hybrid DFT (HSE06) predicts that Al on Zr's site next to a vacancy of O in monoclinic ZrO2 in P21/c (charge 0, spin 1/2, on the O site with 3 Zr at a mean 2.09 Å, about C1 symmetry, nucleus: Zr with 6 O at 2.04 to 2.26 Å, with the most spin) (remark: not checked against measurements) has a quadrupole coupling eQVzz/h of ⁹¹Zr of -49.9 MHz and a field-gradient asymmetry η of 0.58.
DD-PBE0 on HSE06 geometries gives C on O's site next to C on O's site in HfZrO4 in Pc (polar orthorhombic phase, Hf and Zr in alternate (001) planes, charge +1, spin 1/2, on the O site with 2 Hf and 2 Zr at a mean 2.19 Å and the O site with 2 Hf and 2 Zr at a mean 2.19 Å, about C1 symmetry, nucleus: Zr with 6 O at 1.97 to 2.43 Å and 2 C at 2.28 to 2.32 Å, 2.28 Å from the atom with the most spin) (remark: not checked against measurements; this charge is never the stable one) a quadrupole coupling eQVzz/h of ⁹¹Zr of 70.1 MHz.